Computed values

gas-phase reaction CCl → C + Cl by PBE0-D3(BJ) -> d_reactant(C-Cl), leaving ligand 1.644 angstrom, total Wiberg-Mayer bond index to the leaving ligand 1.67, relaxed force constant of the cleaved bond, before cleavage 416 N/m, total Bader charge of the departing ligand in the reactant complex -0.16 e, electronic dissociation energy with fragments kept at their geometries in the reactant 425 kJ/mol
gas-phase reaction CHCl3 → CHCl2 + Cl by PBE0-D3(BJ) -> d_reactant(C-Cl), leaving ligand 1.759 angstrom, total Wiberg-Mayer bond index to the leaving ligand 1.00, relaxed force constant of the cleaved bond, before cleavage 286 N/m, total Bader charge of the departing ligand in the reactant complex -0.17 e, electronic dissociation energy with fragments kept at their geometries in the reactant 339 kJ/mol